Computed values

Meep, on r²SCAN gives CaW2B6 (space group Immm) a wire-grid polarizer extinction ratio at 365 nm of 23.4 dB and a transmittance of the wire-grid polariser at a wavelength of 365 nm of 66 %.
Meep, on PBEsol predicts that ScNbGe (space group I4/mmm) (gap: HSE06, wavelength: 365, period: 100, width: 30, height: 150) has a wire-grid polarizer extinction ratio at 365 nm of 28.8 dB and a transmittance of the wire-grid polariser at a wavelength of 365 nm of 65 %.
Meep, on r²SCAN gives Hf2Se (space group P63/mmc) a wire-grid polarizer extinction ratio at 365 nm of 27.7 dB and a transmittance of the wire-grid polariser at a wavelength of 365 nm of 66 %.
Meep, on r²SCAN gives YCo2Ge2 (space group I4/mmm) a wire-grid polarizer extinction ratio at 365 nm of 24.4 dB and a transmittance of the wire-grid polariser at a wavelength of 365 nm of 66 %.
Meep, on r²SCAN gives L21 Au2TiIn a wire-grid polarizer extinction ratio at 365 nm of 29.7 dB and a transmittance of the wire-grid polariser at a wavelength of 365 nm of 65 %.
Meep, on r²SCAN gives Sc3Co4P4 (space group Immm) a wire-grid polarizer extinction ratio at 365 nm of 28.7 dB and a transmittance of the wire-grid polariser at a wavelength of 365 nm of 65 %.
Meep, on r²SCAN predicts that Ag2GeTeS2 (space group Imm2) (gap: own, wavelength: 365, period: 100, width: 30, height: 150) has a wire-grid polarizer extinction ratio at 365 nm of 17.9 dB and a transmittance of the wire-grid polariser at a wavelength of 365 nm of 72 %.
Meep, on r²SCAN predicts that Sc5HfC4 (space group C2/m) has a wire-grid polarizer extinction ratio at 365 nm of 19.4 dB and a transmittance of the wire-grid polariser at a wavelength of 365 nm of 66 %.
Meep, on r²SCAN predicts that SmTh3N4 (space group Pm-3m) has a wire-grid polarizer extinction ratio at 365 nm of 6.5 dB and a transmittance of the wire-grid polariser at a wavelength of 365 nm of 80 %.
Meep, on r²SCAN gives Sr2RuTaO6 (space group C2/m) a wire-grid polarizer extinction ratio at 365 nm of 10.8 dB and a transmittance of the wire-grid polariser at a wavelength of 365 nm of 76 %.
Meep, on r²SCAN with the gap of HSE06 gives SrLaZnRuO6 (space group P21) a wire-grid polarizer extinction ratio at 365 nm of 5.5 dB and a transmittance of the wire-grid polariser at a wavelength of 365 nm of 86 %.
Meep, on r²SCAN+U with the gap of HSE06 predicts that Li3Mn3Ti2O10 (space group P-1) has a wire-grid polarizer extinction ratio at 365 nm of 2.5 dB and a transmittance of the wire-grid polariser at a wavelength of 365 nm of 90 %.
Meep, on r²SCAN with the gap of HSE06 predicts that RbNbS3 (space group Cmc21) has a wire-grid polarizer extinction ratio at 365 nm of 12.4 dB and a transmittance of the wire-grid polariser at a wavelength of 365 nm of 76 %.
Meep, on r²SCAN+U with the gap of HSE06 predicts that TlCrTeO6 (space group P-31c) has a wire-grid polarizer extinction ratio at 365 nm of 3.6 dB and a transmittance of the wire-grid polariser at a wavelength of 365 nm of 89 %.
Meep, on r²SCAN with the gap of HSE06 gives MnI2·2H2O (space group C2/m) a wire-grid polarizer extinction ratio at 365 nm of 0.0 dB and a transmittance of the wire-grid polariser at a wavelength of 365 nm of 96 %.
Meep, on r²SCAN+rVV10 gives Pm2AgHg (space group Fm-3m) a wire-grid polarizer extinction ratio at 365 nm of 24.3 dB and a transmittance of the wire-grid polariser at a wavelength of 365 nm of 65 %.
Meep, on r²SCAN predicts that ordered TbGe0.25Si0.75 (space group Pmm2) (gap: HSE06, wavelength: 365, period: 100, width: 30, height: 225) has a wire-grid polarizer extinction ratio at 365 nm of 51.2 dB and a transmittance of the wire-grid polariser at a wavelength of 365 nm of 55 %.
Meep, on r²SCAN+rVV10 gives hcp Sc a wire-grid polarizer extinction ratio at 365 nm of 18.1 dB and a transmittance of the wire-grid polariser at a wavelength of 365 nm of 62 %.
Meep, on r²SCAN gives Sc4CoRu (space group I422) a wire-grid polarizer extinction ratio at 365 nm of 30.3 dB and a transmittance of the wire-grid polariser at a wavelength of 365 nm of 66 %.
Meep, on r²SCAN predicts that Sc2MgGa2 (space group P4/mbm) has a wire-grid polarizer extinction ratio at 365 nm of 19.7 dB and a transmittance of the wire-grid polariser at a wavelength of 365 nm of 64 %.
Meep, on r²SCAN gives Pm6ZnS4 (space group Cmcm) a wire-grid polarizer extinction ratio at 365 nm of 11.7 dB and a transmittance of the wire-grid polariser at a wavelength of 365 nm of 59 %.
Meep, on r²SCAN gives Mo2Ga5 (space group P4/mbm) a wire-grid polarizer extinction ratio at 365 nm of 37.0 dB and a transmittance of the wire-grid polariser at a wavelength of 365 nm of 64 %.
Meep, on r²SCAN+rVV10 gives La2Rh3Bi2 (space group I213) a wire-grid polarizer extinction ratio at 365 nm of 31.3 dB and a transmittance of the wire-grid polariser at a wavelength of 365 nm of 65 %.
Meep, on r²SCAN predicts that PrRh2H7 (space group Cmmm) has a wire-grid polarizer extinction ratio at 365 nm of 17.2 dB and a transmittance of the wire-grid polariser at a wavelength of 365 nm of 66 %.